Within DFT-HSE06, neutral Li in an interstitial position (Li$_{i}$) in La1 S4 Tl5 (space group P$\bar{1}$) (30-atom simulation cell, with respect to the elemental phases) (remark: doubtful: it includes the strain energy of another functional's geometry) is found to have an E$_f$ of -0.4 eV.

Within DFT-HSE06, a neutral Ge-on-Si antisite defect (GeSi) in Ge9 Si1 (space group I$\bar{4}$) (40-atom supercell, Si-rich conditions) (remark: doubtful: it includes the strain energy of another functional's geometry) is found to have an E$_f$ of 0.0 eV.